Calculated properties

crystal & theory & remark & energy at the step's foot relative to the terrace [eV] \\
\hline
a single Nb adatom at a close-packed step of Nb(110) & RPBE & the slab's magnetism may be an artefact & -1.180 \\